Calculated properties

formula  system  method  remark  result
(100)-(2×1) Si0.5Ge0.5 with one F on each dimer atom  etch step (*Ge)2GeF2 + HF(g) → (*Ge)GeF3 + *GeH (HF breaking the Ge-Ge back bond; once the site has reacted with 1 F2), surface area of 1.22 nm² per cell  r²SCAN+rVV10  one random arrangement of the alloy  Ge-F separation at the saddle point (bond formed in the reaction) 1.94 angstrom; Ge-H separation at the saddle point (bond formed in the reaction) 1.92 angstrom; F-H separation at the saddle point (bond broken in the reaction) 1.07 angstrom; Ge-Ge distance at the transition state, a bond that the reaction breaks 3.28 angstrom; lower bound on the imaginary frequency of the transition state 306 1/cm
single O atom adsorbed on the bare Ta-terminated θ-TaN(0001) surface  -  transition-state theory on RPBE with rev-vdW-DF2's prefactor  the same calculation in r2SCAN+rVV10 missed its lab check on barriers  Γ_hop per path in the easiest direction at 25 °C 0.059 s⁻¹; Γ_hop per path in the easiest direction at 100 °C 43 s⁻¹; Γ_hop per path in the easiest direction at 250 °C 81000 s⁻¹; Γ_hop per path in the easiest direction at 400 °C 5.3e+06 s⁻¹
second transition state in the aqueous cleavage of the Ge-Ge bond of Ge(GeH3)(OH)2-GeH3 (a cluster model of germanium) by H3PO4  3 further explicit waters, etchant at 1 mol/L, associative path; at this point: Ge-Ge breaks  B3LYP-D4/C-PCM  -  distance between the central Ge and the leaving Ge 3.204 angstrom; modulus of the imaginary frequency ωi 80 1/cm
polar orthorhombic (Pca21) Hf0.5Zr0.5O2 with Ce on 6.25% of the cation sites  clamped to the polar phase's (001) plane at +2% biaxial strain, in its own lowest orientation, one quasi-random Hf15Zr15Ce2O64 cell  r²SCAN+rVV10  -  cell volume normalized per cation site 34.76 Å³; mean biaxial stress (tension positive) 6.2 GPa
clean (0001) facet of Ru  (cyclopentadienyl)tris(dimethylamido)hafnium adsorbed on a full inhibitor layer of trimethylamine (bound by NMe3 → C3H8N* + ½ H2; 3.2 per nm²), less one molecule per cell,, A = 1.57 nm² per cell  rev-vdW-DF2//r²SCAN+rVV10  not checked against measurements  energy change on adsorption of the intact molecule (negative if bound) -0.88 eV
180° domain wall parallel to (21-30) in CdSe (wurtzite, P6_3mc)  IDB*, kink density 1 per 2.5 cells, wall displacement via kink migration, εxx = εyy = +3% with z along the polar axis  r²SCAN+rVV10  not checked against measurements; small changes of the gap are unreliable  calculated E_gap (of a single domain, on the supercell's k-mesh) 0.96 eV; calculated E_gap (with the walls, on the supercell's k-mesh) 0.96 eV; VBM energy measured from the VBM of a single domain 0.02 eV; conduction band edge relative to a single domain's 0.02 eV
the gas-phase dissociative electron attachment e⁻ + P(OH)2 → P(OH)⁻ + OH  -  r²SCAN-D4//ωB97X-D3(BJ)  not checked against measurements  thermochemical onset at 0 K 3.45 eV
gaseous TeF4  name: tellurium tetrafluoride  ωB97M-V//ωB97X-D3(BJ)  not checked against measurements  IP_vert 12.72 eV; adiabatic IP 12.20 eV; EA_vert 0.83 eV; E(neutral) − E(anion) at the anion's equilibrium geometry 4.26 eV
amorphous Si3N4, surface groups: 4.3 NH2/nm² + 4.3 NH/nm²  reaction Mo(PhEt)2 → Mo(PhEt)* + PhEt (Mo(PhEt)2 = bis(ethylbenzene)molybdenum), supercell area 1.16 nm², p_gas = 10 Pa  transition-state theory on r²SCAN+rVV10  this method missed its lab check on sticking probabilities; a lower path may exist; an upper limit; crowded by its periodic images; from a constrained structure, not a true saddle; its edge-sharing tetrahedra may be unusually reactive; one patch of a glass that a learned potential made; the slab has a lower form; with estimated vibrations  Arrhenius activation energy Ea with the adsorbed state as initial state, T = 250 °C 1.87 eV; log10(ν / s⁻¹) of the reaction out of the adsorbed state at 250 °C 11.1; decadic logarithm of the rate coefficient in s⁻¹ for reaction out of the adsorbed state at 250 °C -6.9
gas-phase ion-pair formation e⁻ + MoO2Cl(NEtMe) → MoO2(NEtMe)⁺ + Cl⁻ + e⁻  -  B2GP-PLYP-D3(BJ)//ωB97X-D3(BJ)  not checked against measurements  thermochemical onset at 0 K 8.58 eV
pristine surface of amorphous InGaZnO4  B atom (in BCl2; bonded to 2 Cl, and to O of the surface) of reacted BCl3 (split into BCl2 (on O and Zn) and Cl (on Ga)), θ = 0.86 nm⁻²  r²SCAN+rVV10  one small patch, and a learned potential made the glass; other products may be lower  shortest B–Cl bond 1.74 angstrom; largest bond length d(B–Cl) 1.90 angstrom; length of the B-O bond to the substrate 1.30 angstrom; height relative to the topmost heavy atom of the surface before adsorption 1.2 angstrom
O interstitial in amorphous In-Ga-O (In:Ga = 1:2)  at the position where it settles into a peroxide moiety at charge 0, one O bridging Ga atoms at 1.90 and 2.05 Å, the other bridging Ga atoms at 1.97 and 2.01 Å  HSE06  a learned potential made the glass; not checked against measurements, and a related check on crystals missed; a single hole may be bound too weakly; one site in one model; includes a lasting rearrangement of the glass  transition level ε(0/−1) measured down from the CBM 0.87 eV; transition level ε(0/−1) measured from the VBM 2.19 eV
gaseous NiH2  name: nickel dihydride  CCSD(T)//ωB97X-D3(BJ)  not checked against measurements  E(neutral) − E(anion) at the anion's equilibrium geometry 1.87 eV
reaction Pt(Cp)* → Pt* + (Cp)* on Si-terminated PtSi(011) (axes b < a < c)  -  RPBE//rev-vdW-DF2  the saddle has no imaginary mode on a rigid slab; the top lies below the separated reactants or products  activation energy from the adsorbed reactant 0.30 eV
180° polarization domain wall on the (010) plane of orthorhombic ZrO2 (space group No. 29, Pca2_1)  tetragonal pattern retained, half-cell shift of the polar layers, εa = +1.5% and εb = 0% normal to the polar axis  r²SCAN+rVV10  not checked against measurements  domain wall energy density 269.7 mJ/m²; barrier for rigid one-step wall motion, O staying in its cation tetrahedron 58.3 mJ/m²; critical field for rigid domain-wall motion at 0 K with oxygen remaining in its cation tetrahedron 2.7 MV/cm; difference in polarization between the two sides of the wall, O staying in its cation tetrahedron 101.4 μC/cm2; interfacial expansion normal to the DW 9 pm
free-standing SnO2(001) (α-PbO2-type parent phase, Pbcn, No. 60, thickness of 4 cation layers)  indexed with a = 4.7 Å, b = 5.7 Å, c = 5.2 Å, no adsorbates  PBEsol on r²SCAN+rVV10 geometries  not checked against measurements  ΔE_bulk of the parent crystal vs. rutile (P42/mnm) 42.4 meV per cation
gas-phase reaction ZnCl(OtBu) → ZnCl(OH) + Me2C=CH2  -  r²SCAN-D4//PBE0-D3(BJ)  not checked against measurements  one-step activation enthalpy at 298 K 218.1 kJ/mol
gas-phase dissociative electron attachment e⁻ + SiCl2(NHtBu) → SiCl2⁻ + NHtBu  -  ωB97M-V//ωB97X-D3(BJ)  not checked against measurements  thermochemical onset at 0 K 1.34 eV
aqueous cleavage of the Si-Si bond of Si(SiH3)(CH3)(OH)-SiH3 (a cluster model of silicon with carbon) by OH⁻  microsolvated by 3 extra waters, 1 mol/L etchant, associative route  DLPNO-CCSD(T)/CBS//B3LYP-D4 plus ωB97M-V/SMD solvation  this method missed its lab check; the change with temperature is unreliable; B3LYP-D4 and ωB97M-V disagree, so the saddle may be misplaced  log10 of the reaction rate per bond in 1/s from the Eyring equation at 80 °C with 1 M etchant 3.7
Be-alloyed rock-salt MgO containing 2 Be in place of Mg per 16 formula units  -2% biaxially strained (001) film, modeled by one quasi-random P1 supercell  GGA-PBEsol  not checked against measurements  lowest zone-centre optical mode frequency (32-atom cell, LO–TO splitting neglected) 193 1/cm; frequency of the hardest optical Γ mode in the 32-atom cell with no LO-TO correction 816 1/cm
the aqueous cleavage of the Si-N bond of Si(OH)3-NH2 (a cluster model of silicon nitride) by acid hydrolysis with H3O⁺  no further explicit waters, etchant at 1 mol/L, associative path  ωB97M-V/SMD//B3LYP-D4  this method missed its lab check; with so few waters the separated reactants lie too high, so the etchant seems too reactive  ΔE_elec of the reactant complex vs. separated reactants -106.0 kJ/mol; electronic energy of the Si–O bond-forming first transition state with respect to the separated reactants -103.7 kJ/mol; electronic energy of the intermediate (IM, adduct) relative to the separated-reactant asymptote -118.0 kJ/mol; electronic energy of TS2 (Si-N bond cleavage and H transfer) relative to the separated reactants -32.9 kJ/mol; electronic energy of the product complex relative to the isolated reactants -173.3 kJ/mol
gaseous NbF5(NH3)  name: amminepentafluoroniobium  B2GP-PLYP-D3(BJ)//ωB97X-D3(BJ)  not checked against measurements  IP_vert 13.40 eV; adiabatic ionization energy (AIE) with the cation as a loose complex of fragments 10.53 eV; EA_vert 0.45 eV; adiabatic electron affinity (EA_a) 1.29 eV; E(neutral) − E(anion) at the anion's equilibrium geometry 1.92 eV
elementary step (CH3)2NNH2* → CH3N(CH2)NH2* + H* on CH2CHCHCH2-covered Mo(110) with 1.8 preadsorbed CH2CHCHCH2 per nm²  in-plane cell area 1.12 nm²  rev-vdW-DF2  this method missed its lab check on clean surfaces' barriers  activation energy from the adsorbed reactant 0.35 eV; transition-state energy relative to that on the clean surface, both referenced to the gas phase 0.26 eV
dissociation of adsorbed MoO(NH2) into adsorbed MoO(NH) and H on Mo/N-terminated β-Mo2N(001)  -  rev-vdW-DF2  this method puts whole depositions too far uphill  ΔE of reaction with adsorbates at infinite separation -0.01 eV